Computed values

[PBEsol ΔSCF on r²SCAN+rVV10 geometries] bare NiSi(010), in the setting Pnma, whose b is the shortest axis, surface Ni atom (bonded to 5 Si, and to I and Ti of the adsorbate; level with the adsorbate-free surface's top heavy atom) beside intact adsorbed TiI4, coverage 0.89 per nm² (remark: its lab check passed, but had no case like this; the thin slab distorts; the surface is metastable, as it has a lower form; partly dissociated, with a bond stretched by over 18%; at best metastable, as a reacted form is lower): Ni 2p3/2 core-level shift with respect to the substrate line = -0.95 eV